Calculated properties

Formula & Space group & System & Method & Remark & Result \\
\hline
rock-salt ZrN & Fm-3m & (001) surface, 6.8 Å film & r²SCAN+rVV10 & - & electronic density of states near the Fermi level (within about 0.2 eV) 0.329 states/eV per atom \\
Hf$_{2}$Cd & No. 139 & - & DFT (LDA) & - & electronic density of states near the Fermi level (within about 0.2 eV) 0.712 states/eV per atom; average v$_{F}$ 3.271 10⁵ m/s \\
RuFe2Ni & P4/mmm & (110) surface, 8.4 Å film & DFT (LDA) & - & electronic density of states near the Fermi level (within about 0.2 eV) 1.743 states/eV per atom; spin polarization around the Fermi energy -7.08 %; largest atomic spin magnetic moment 2.774 μ_B \\
θ-TaN & P-6m2 & (11-20) surface, 8.8 Å film & DFT (LDA) & - & electronic density of states near the Fermi level (within about 0.2 eV) 0.505 states/eV per atom \\
tantalum hemicarbide & No. 227 & (001) slab, t$_{film}$ = 4.4 Å & DFT-PBE & - & electronic density of states near the Fermi level (within about 0.2 eV) 0.652 states/eV per atom \\
molybdenum tetraboride & No. 71 & - & revPBE & - & electronic density of states near the Fermi level (within about 0.2 eV) 0.081 states/eV per atom \\
ZrAgZnC$_{2}$ & No. 119 & (100) slab, t$_{film}$ = 6.1 Å & r²SCAN+D3(BJ)-ATM & doubtful & electronic density of states near the Fermi level (within about 0.2 eV) 0.083 states/eV per atom \\
4H-Ag & P63/mmc & (0001) surface, 4.7 Å film & DFT-PBEsol & - & electronic density of states near the Fermi level (within about 0.2 eV) 0.301 states/eV per atom \\
ScTaRu$_{2}$Si$_{2}$ & No. 31 & (100) slab, t$_{film}$ = 8.0 Å & r²SCAN+rVV10 & - & electronic density of states near the Fermi level (within about 0.2 eV) 0.673 states/eV per atom \\
MnFe$_{2}$Ni$_{3}$ & No. 47 & (110) slab, t$_{film}$ = 6.1 Å & DFT-PBEsol & - & electronic density of states near the Fermi level (within about 0.2 eV) 0.996 states/eV per atom; spin polarization around the Fermi energy -34.64 %; largest atomic spin magnetic moment 3.527 μ_B \\
TaPtAl$_{2}$ & No. 26 & (010) slab, t$_{film}$ = 17.0 Å & DFT (r2SCAN) & - & electronic density of states near the Fermi level (within about 0.2 eV) 0.570 states/eV per atom \\
FeCo$_{2}$ & No. 187 & (11$\bar{2}$0) slab, t$_{film}$ = 7.3 Å & DFT-PBEsol & - & electronic density of states near the Fermi level (within about 0.2 eV) 0.922 states/eV per atom; spin polarization around the Fermi energy -63.12 %; largest atomic spin magnetic moment 2.894 μ_B \\